Calculated properties

With a collision-limit estimate on CCSD(T)//PBE0-D3(BJ), we obtain for the gas-phase reaction HfCl3(OAc) → HfCl3 + OAc (remark: not checked against measurements; the program warned about an electronic state) a maximum possible log10 k∞ at 200 °C, k∞ in s⁻¹ of -42.4, a maximum possible log10 k∞ at 300 °C, k∞ in s⁻¹ of -31.7 and a maximum possible log10 k∞ at 400 °C, k∞ in s⁻¹ of -24.2.